With r²SCAN shifted to the HSE06 gap, we obtain for gallium antimonate (GaSbO4) [I41md] a refractive index at 589 nm (across c) of 1.95 and a refractive index at 589 nm (along c) of 2.03.